| Crystal | Symmetry | Method | Remark | Result |
|---|---|---|---|---|
| Li2 Mg2 S6 U1 | C2/m, #12 | HSE06 | - | calculated smallest direct band-gap energy Eg,dir 2.19 eV; calculated Eg (with SOC) 1.97 eV; calculated smallest direct gap including spin–orbit coupling (SOC) 2.01 eV |
| Er(HSO4)3-II | - | HSE06 | 4f levels left out | calculated smallest direct band-gap energy Eg,dir 8.15 eV |